crystal, space group, case, method, energy relative to the unstrained structure [meV atom⁻¹], average in-plane stress (tensile positive) [GPa]
RuZrN2, R-3m, -1% (0001) biaxial strain, PET-OMAD-S+D3(BJ) (machine-learned potential), 3.924, -6.211